Calculated properties

| crystal | symmetry | method | r2SCAN+SOC band gap [eV] |
|---|---|---|---|
| SbAs3S6 | P1 | r2SCAN with spin-orbit coupling | 1.97 |
| CdS2O7 | P21 | r2SCAN with spin-orbit coupling | 5.03 |